Compound, Case, Theory, Remark, Initial-state O 1s binding energy relative to the average for oxygen in the defect-free film [eV], Initial-state chemical shift of the O 1s XPS binding energy from the same atom's defect-free value [eV]
amorphous InGaZnO4 with a low mass density of 5.53 g cm⁻³, "O atom (bonded to 4 In; 3.92 Å from the defect) at an O vacancy (charge 0; the missing O was bonded to 2 In and 1 Ga; nearest metals Ga at 1.2 Å, In at 1.8 Å, In at 2.6 Å, Ga at 3.3 Å and Zn at 3.6 Å)", r²SCAN, not checked against measurements; a learned potential made the glass; with the core hole its sign may differ, 0.09, -0.14